Simulation summary

| crystal | system | functional | remark | result |
|---|---|---|---|---|
| the reaction Rh(EtCp)(cod)* → Rh(cyclo[C(CHCH3)CHCHCHCH])(cod)* + H* on Rh(111) precovered with 7.6 O per nm² | 1.57 nm² cell, cod: 1,5-cyclooctadiene | harmonic transition-state theory on RPBE//rev-vdW-DF2 | includes a transfer of charge that depends on the cell, and is probably overstated; the layer has a lower arrangement that the search missed; the layer rearranges into a higher form than its reference, and a lower one may exist; the search may have missed a lower arrangement of the layer; may be too fast, as any rise to the separated fragments isn't counted; the reactant is unbound in this method, so this means little | log10 of the forward rate constant in s⁻¹ at 200 °C -7.4; log10 of the forward rate constant in s⁻¹ at 300 °C -4.0; log10 of the forward rate constant in s⁻¹ at 400 °C -1.6 |
| the reaction Ir(EtCp)(chd)* + O* → Ir(chd)* + cyclo[C(CH2CH3)(O)CHCHCHCH]* on Ir(211) precovered with 7.7 O per nm² | 1.82 nm² cell, chd: 1,3-cyclohexadiene | harmonic transition-state theory on r²SCAN+rVV10//rev-vdW-DF2 | the same calculation in rev-vdW-DF2 missed its lab check on clean surfaces' barriers; an adsorbate's ring lies on the surface, and has nearly left its metal; the path may rise further; only an estimate, as no saddle converged; may be too fast, as any rise to the separated fragments isn't counted | log10(kf/s⁻¹) at 200 °C, per site at unit coverages -21.2; log10(kf/s⁻¹) at 300 °C, per site at unit coverages -14.8; log10(kf/s⁻¹) at 400 °C, per site at unit coverages -10.4 |
| HF(ads) → F(ads) + H(ads) on Ru(0001) with 11.8 F atoms per nm² preadsorbed | 1.02 nm² of surface per periodic cell | harmonic transition-state theory on optB88-vdW//rev-vdW-DF2 | the same calculation in rev-vdW-DF2 missed its lab check on clean surfaces' barriers; an adsorbed state may be short-lived | log10 of the forward rate constant in s⁻¹ at 200 °C -4.3; log10 of the forward rate constant in s⁻¹ at 300 °C -1.2; log10 of the forward rate constant in s⁻¹ at 400 °C 1.0 |
| reaction MoCp(CO)2(NO)* → Mo(cyclo[CCHCHCHCH])(CO)2(NO)* + H* on Mo(110) precovered with 4.6 NH per nm² | 1.75 nm² of surface per periodic cell | harmonic transition-state theory on RPBE//rev-vdW-DF2 | an adsorbed state may be short-lived; the barrier may be far too high, as the path may not begin at the reactant's lowest pose; may be too fast, as any rise to the separated fragments isn't counted | log10 of the forward rate constant in s⁻¹ at 200 °C 2.4; log10 of the forward rate constant in s⁻¹ at 300 °C 4.3; log10 of the forward rate constant in s⁻¹ at 400 °C 5.7 |